DFT results

formula & symmetry & method & calculated smallest direct band-gap energy Eg,dir [eV] & observed \\
\hline
monoclinic AlSb & Cm & HSE06 & 1.42 & AlSb (zincblende, F-43m): smallest direct gap 2.3 eV (295 K, critical point E0, electroreflectance) \\